Computed values

AlBiO₃ in C2/m, -1% (001) biaxial strain | HSE06+BSE | reflectance at 589 nm: 17.39 % | refractive index at 589 nm: 2.430
Cu2InBSe4 in Ama2 | r2SCAN | reflectance at 589 nm: 29.10 % | refractive index at 589 nm: 3.197 | extinction coefficient at 589 nm: 0.649 | refractive index at 193 nm: 2.270 | extinction coefficient at 193 nm: 1.862
lanthanum pyrosilicate in C2/m, under 10 GPa | G0W0+BSE | reflectance at 589 nm: 8.672 % | refractive index at 589 nm: 1.835 [measured: La2Si2O7 (phase not stated) at ambient pressure: refractive index = 1.752 (at 589 nm, least principal value)]
Cu₈Al in C2/m | PBEsol | reflectance at 589 nm: 74.35 % | refractive index at 589 nm: 0.914 | extinction coefficient at 589 nm: 3.254 | refractive index at 193 nm: 1.125 | extinction coefficient at 193 nm: 1.779